Task: estimate the rev-vdW-DF2 result for the reaction N2H4* → 2 NH2* on Rh(211) precovered with 1.7 (MeCp) per nm² (1.78 nm² cell) (remark: the layer has a lower arrangement that the search missed).
Answer: N-N distance in the transition state (breaking bond) 1.86 Å, magnitude of the transition state's imaginary frequency (rigid slab) 368 cm-1, net Bader charge on the adsorbate in the transition state -0.05 e and zero-point correction to the forward barrier -0.09 eV

Q: What does DFT-HSE06 give for the As–Be complex (As_C–Be_C) in diamond (carbon) (charge 0, spin 1/2, about C3v symmetry, nucleus: C with 4 C at 1.52 to 1.55 Å, 2.71 Å from the atom with the most spin, mean of 3 alike)?
A: The isotropic ¹³C hyperfine coupling a is 8.16 MHz, the axial ¹³C hyperfine coupling b (A∥ = a + 2b) is 2.05 MHz, the net spin on the atom (in its Voronoi cell) is 0.014 electrons, the net s spin on the atom (in its PAW sphere) is 0.001 electrons and the net p spin on the atom (in its PAW sphere) is 0.009 electrons.

Task: estimate the rev-vdW-DF2 on r2SCAN+rVV10 geometries result for the reaction Ge-O + HCl → Ge-Cl + H-O of one molecule with one Ge-O bond in GeO2 in the amorphous state (attack on Ge bonded to 4 O, cleaving one typical 1.74 Å bond to O that bridges 2 Ge at 127°) (remark: barely checked against measurements; a learned potential made the glass; other bonds change too; probably about 0.2 eV too low, to judge by coupled cluster on molecules; the attacked bond doesn't fully break; a higher saddle may lie on the way).
Answer: transition-state energy (relative to the free gas and the empty glass) 0.66 eV and activation barrier (from the molecule's lowest state beside the bond) 1.05 eV

Q: What does r2SCAN+rVV10 on rev-vdW-DF2 geometries give for an ordered monolayer of the phosphonic acid C8H19O3P (R-PO(OH)2 → RPO3H* + H*, R = octyl, H* on a surface anion) on clean GaN(10-10) surface (Γ = 2.43 molecules nm⁻², 2/cell) (remark: this kind of calculation missed its lab check; such changes were mostly too negative; protons moved, so the layer isn't quite the equation's product)?
A: The change in work function on coating (the step in the vacuum level, with no band bending) is 0.84 eV.

Q: What does r2SCAN on HSE06 geometries give for the Si–vacancy complex (Si_Ga–V_Ga) in gallium(III) phosphide (GaP) (charge 0, spin 1, about Cs symmetry, nucleus: Ga with 4 P at 2.35 to 2.38 Å, 2.35 Å from the atom with the most spin, mean of 2 alike) (remark: the isotropic part lacks core polarization; in a test radical the isotropic part was over 25% off the all-electron value)?
A: The isotropic ⁶⁹Ga hyperfine coupling a is -21.0 MHz and the axial ⁶⁹Ga hyperfine coupling b (A∥ = a + 2b) is 1.54 MHz.

Q: What does PBEsol on HSE06 geometries give for the Li–S complex (Li_Ga–S_O) in monoclinic gallium(III) oxide (charge -1, spin 1/2, on the Ga site with 4 O at a mean 1.84 Å and the O site with 3 Ga at a mean 1.91 Å, about Cs symmetry, nucleus: Ga with 4 O at 1.83 to 1.87 Å, 3.29 Å from the atom with the most spin, mean of 2 alike) (remark: this charge is never the stable one; the isotropic part lacks core polarization)?
A: The isotropic ⁶⁹Ga hyperfine coupling a is -9.68 MHz and the axial ⁶⁹Ga hyperfine coupling b (A∥ = a + 2b) is 0.33 MHz.

Q: What does PBEsol ΔSCF on r2SCAN geometries give for the Sc–Si complex (Sc_Si–Si_C) in 4H-silicon carbide (4H polytype, charge +3, on the Si site with 4 C at 1.88 to 1.89 Å and the C site with 4 Si at 1.89 Å, atom: Si with 4 C at 1.82 to 1.91 Å, 1 Sc at 2.30 Å and 3 Si at 2.40 to 2.44 Å, part of the defect) (remark: such values missed their lab check; the frozen core may make Si's shifts 10 to 20% too large)?
A: The core-level Si 2p binding-energy shift (relative to the mean over Si's sites in the perfect crystal) is 1.78 eV.

Task: estimate the HSE06 ΔSCF on r2SCAN geometries result for an In atom (with a share of the trapped electrons; neighbours O at 2.12, 2.14 and 2.16 Å; nearest metal Ga at 2.74 Å; 1.78 Å from the defect) at an O vacancy (charge 0; the missing O was bonded to 2 In and 1 Ga; nearest metals In at 1.8 Å, Ga at 1.8 Å, In at 2.5 Å, Ga at 3.6 Å and Ga at 3.6 Å) in amorphous In-Ga-O with In:Ga = 1:2 (remark: not checked against measurements; a learned potential made the glass).
Answer: core-level In 3d binding-energy shift (relative to its element's mean in the defect-free film) 0.02 eV

Q: What does DFT-HSE06 give for Ag on Si's site in zinc-blende SiGe (space group F-43m) (an ordered alloy, net spin 2 μB at charge +1 and 1 μB at charge 0) (remark: the spin is unsure; from an extrapolated curve; such barriers missed their lab check, and real ones can be far lower)?
A: The classical capture barrier from the configuration-coordinate curves (hole capture at charge 0) is 0.08 eV.

Q: What does HSE06 (partly with r2SCAN force constants) + T-matrix and Boltzmann transport give for interstitial H in monoclinic zirconium dioxide (space group P21/c) (BTE-RTA, T = 300 K, q = +1, n_def = 1e20 cm⁻³, carrier-phonon scattering not included) (remark: the same calculation in r2SCAN missed its lab check on dopants that give free carriers; the defect's scattering is probably a little low; the host's anharmonic force constants fit less well than usual)?
A: The phonon mean free path (below which 50% of the heat is carried) is 27 nm.

Task: estimate the RPBE//rev-vdW-DF2 result for Zr(C2H4)F3 on the Al-terminated (110) surface of D0₂₃ ZrAl3 (remark: the same calculation in rev-vdW-DF2 missed its lab check).
Answer: formation energy (against Zr(s), CH4(g), HF(g) and H2(g)) -3.81 eV

Q: What does DFT-PBEsol give for O migration along the Σ5 (210)[001] symmetric tilt grain boundary in fcc Cu (remark: the same calculation in r2SCAN missed its lab check)?
A: The energy of the substitutional O above the most stable state of O there is 0.25 eV and the energy of the interstitial O above the most stable state of O there is 0.00 eV.

Task: estimate the DD-RSH-CAM result for an Er-on-Pb substitution in galena (lead(II) sulfide) (space group Fm-3m) (remark: a further charge may be stable; this method missed its lab check).
Answer: highest stable charge 1 e and lowest stable charge 0.00 e

Q: What does HSE06 on r2SCAN geometries give for an O atom (bonded to 1 In, 1 Ga and 1 Zn at 1.80 to 2.11 Å) in In-Ga-Zn oxide (amorphous, 2:3:1 metal atomic ratio) (pristine, quenched model 8) (remark: such values missed their lab check; a learned potential made the glass)?
A: The quadrupole coupling C_Q of ¹⁷O is 3.69 MHz.

Q: What does DFT-HSE06 give for the C–N complex (C_S–N_S) in tungstenite (tungsten disulphide) (space group P63/mmc) (2H polytype, at the measured lattice, charge -1, C3v symmetry, local vibrational mode: the 2nd highest of 4, shared by the defect's C and N)?
A: The harmonic wavenumber is 710 cm-1.

Q: What does r2SCAN+rVV10 with HSE06 band edges give for Ba on As's site in monoclinic As2Se3 (space group P21/c) (on the 4e site with 3 Se neighbours at a mean 2.42 Å, with the pure elements as reservoirs) (remark: not checked against measurements)?
A: The formation energy with Fermi level in mid gap is -3.34 eV and the most stable charge with Fermi level in mid gap is -1 e.

Task: estimate the rev-vdW-DF2 on r2SCAN+rVV10 geometries result for single Hf atom on freestanding 1H-MoTe2 monolayer with an Te divacancy formed by removing the top and bottom Te atoms of one column (remark: not checked against measurements; the saddle is unconfirmed; leaving the opening costs more; at its deepest site the atom has taken the place of one Mo, which it pushed off).
Answer: barrier to pass through the sheet from its deepest site 0.82 eV

Q: What does r2SCAN molecular dynamics give for the recoil ejection of Mo from the surface of initially bare Mo(110), then modified (added N: 4.8 per nm²) (kick along the outward normal to the Mo atom, which has 10 Mo-Mo and 2 Mo-N bonds to the surface and lies 0.94 Å below the highest atom, 0.84 nm² cell at 0 K) (remark: this method missed its lab check on differences between elements' cohesive energies; it probably has to squeeze past another atom)?
A: The threshold recoil energy is 10.2 eV and the ratio of the threshold recoil energy to the frozen-atom removal energy is 1.19.

Q: What does r2SCAN ΔSCF give for the Ta–vacancy complex (Ta_Hf–V_Hf) in HZO (HfZrO4) (space group Pc) (polar orthorhombic phase, Hf and Zr in alternate (001) planes, charge -3, atom: O with 1 Ta at 1.97 Å and 2 Zr at 2.10 to 2.23 Å, 2.0 Å from the defect) (remark: such values missed their lab check)?
A: The core-level O 1s binding-energy shift (relative to the same site in the perfect crystal) is -0.84 eV, the core-level O 1s binding-energy shift (relative to the mean over O's sites in the perfect crystal) is -0.61 eV, the initial-state part of the O 1s shift (relative to the same site in the perfect crystal) is -0.69 eV and the final-state (screening) part of the O 1s shift (relative to the same site in the perfect crystal) is -0.15 eV.

Q: What does HSE06 on r2SCAN geometries give for a Ga atom (neighbours O at 1.82, 1.86 and 1.88 Å; nearest metal Ga at 2.67 Å; 2.57 Å from the defect) with the most spin in its sphere at an O vacancy holding one H (charge 0; as H on metal; the missing O was bonded to 2 Ga and 1 Zn; nearest metals Ga at 1.8 Å, Zn at 2.0 Å, Ga at 2.2 Å, Ga at 2.6 Å and Ga at 2.8 Å) in amorphous Ga-Zn-O with Ga:Zn = 5:1 (remark: not checked against measurements; a learned potential made the glass; it may ionize in a larger cell; this method's Ga and In couplings were 30 to 70% too small in two measured radicals; the isotropic part lacks core polarization; this form is never the stable one in HSE06)?
A: The isotropic ⁶⁹Ga hyperfine coupling is 1795 MHz, the principal ⁶⁹Ga hyperfine value (smallest in size) is 1732 MHz, the principal ⁶⁹Ga hyperfine value (middle in size) is 1734 MHz and the principal ⁶⁹Ga hyperfine value (largest in size) is 1920 MHz.

Q: What does RPBE give for a single Ge adatom on Os(0001) (remark: the same calculation in r2SCAN+rVV10 missed its lab check on barriers)?
A: The hopping diffusion barrier in the easiest direction is 0.221 eV.

Task: estimate the DFT-r2SCAN result for Mo substituting for Ni at the coincidence interface of NiAl(110) with Ru(0001) (one solute atom per 0.93 nm², matched at 8:15 surface cells, rotated by 30°, Ru strained by -0.2% and -2.2%) (remark: this method missed its lab check; an idealized interface, with no sites tried inside the Ru; the conductor would break within itself first).
Answer: Rice-Wang change in the work of separation per solute atom (negative if embrittling) (solute on the Ru fracture surface) 1.07 eV and change in the work of separation per area (solute on the Ru fracture surface) 0.18 J/m²

Task: estimate the DFT-r2SCAN result for a freestanding 0.4 nm thick membrane with (001) surface orientation, made of diplatinum silicide (Pt2Si) (space group I4/mmm) (3-layer slab, Si-terminated on both sides) (remark: not checked against measurements).
Answer: excess energy over the bulk crystal (0 K, surplus atoms referred to diamond Si) 0.456 eV/atom and excess energy per nominal surface area (0 K, surplus atoms referred to diamond Si) 0.94 J/m²

Task: estimate the HSE06 on r2SCAN geometries result for a Zn atom (bonded to 4 O; 3.56 Å from the defect) at an O vacancy holding one H (charge -1; as H on metal; the missing O was bonded to 2 In and 2 Zn; nearest metals In at 1.4 Å, In at 2.3 Å, Zn at 2.4 Å, Zn at 3.1 Å and Zn at 3.1 Å) in In-Ga-Zn oxide (amorphous, 2:1:3 metal atomic ratio) (remark: such values missed their lab check; a learned potential made the glass; it may ionize in a larger cell; metals trap two of the electrons, and in HSE06 such forms are almost never as stable as charge +1; the sign means little, as η is near 1).
Answer: quadrupole coupling C_Q of ⁶⁷Zn 21.5 MHz

Task: estimate the DD-RSH-CAM result for interstitial Li in In4AsP3 (space group P-43m) (chemically ordered alloy) (remark: a lower state may be missing; this method missed its lab check).
Answer: highest stable charge 1 e and lowest stable charge 0.00 e

Task: estimate the transition-state theory on r2SCAN+rVV10 result for a single Sb adatom at an A step (with a square microfacet) of Zn(0001) (remark: this method missed its lab check on barriers).
Answer: rate per path of descending the step by a hop (25 °C) 7.2e+10 s⁻¹

Q: What does DFT-HSE06 give for the B–H complex (B_Al–H_i) in aluminum nitride (AlN) (charge 0, spin 1/2, about Cs symmetry, nucleus: Al with 4 N at 1.87 to 1.90 Å, 4.78 Å from the atom with the most spin, mean of 2 alike) (remark: this charge is never the stable one; the isotropic part lacks core polarization)?
A: The principal ²⁷Al hyperfine value (smallest in size) is 13.3 MHz, the principal ²⁷Al hyperfine value (middle in size) is 13.3 MHz and the principal ²⁷Al hyperfine value (largest in size) is 15.7 MHz.

Task: estimate the DFT-r2SCAN result for layered hexagonal phase of AlN containing magnesium at 8.33% and titanium at 8.33% of the cation sites, constrained to stay flat (ε_xx = ε_yy = -1% referred to the wurtzite phase's (0001) plane, one SQS realization, Al40Mg4Ti4N48) (remark: not checked against measurements).
Answer: lattice constant a 3.119 Å and lattice constant c 4.474 Å

Task: estimate the DFT-r2SCAN result for Na on Ni's site in amorphous Ni55W45 (mean over sites) (remark: not checked against measurements; a learned potential made the glass).
Answer: substitution energy (against bulk Na and bulk Ni) 3.30 eV

Q: What does rev-vdW-DF2 give for SiHCl3* dissociation into SiCl3* and H* on Si-terminated NbSi2(10-12) with 5.2 preadsorbed I atoms per nm² (supercell area of 1.53 nm²) (remark: this method missed its lab check on clean surfaces' barriers; the clean surface's value is doubtful; it binds differently on the clean surface)?
A: The energy of the transition state less that on the clean surface, both relative to the gas is 0.63 eV.

Task: estimate the HSE06 on r2SCAN geometries result for a Zn atom (bonded to 3 O and 1 H; to 4 O without the defect; 2.15 Å from the defect) at an O vacancy holding one H (charge -1; as H on metal; the missing O was bonded to 1 Ga and 3 Zn; nearest metals Zn at 1.6 Å, Zn at 2.2 Å, Zn at 2.2 Å, Ga at 2.3 Å and Zn at 3.3 Å) in amorphous Ga-Zn-O with Ga:Zn = 1:5 (remark: such values missed their lab check; a learned potential made the glass; it may ionize in a larger cell; metals trap two of the electrons, and in HSE06 such forms are almost never as stable as charge +1).
Answer: quadrupole coupling C_Q of ⁶⁷Zn 45.3 MHz

Task: estimate the DFT-r2SCAN result for interstitial Br in titanium disilicide (TiSi2) (space group Cmcm) (energetically most favorable site, Br from gaseous Br2 dislodges Si and takes its place, 6 Ti and 7 Si around Br, host Si moved off regular sites) (remark: not checked against measurements; the lowest interstitial has a host atom off its site, which may take a high barrier to reach).
Answer: solution energy (without zero-point energy) 7.34 eV and solution energy (with zero-point energy) 7.36 eV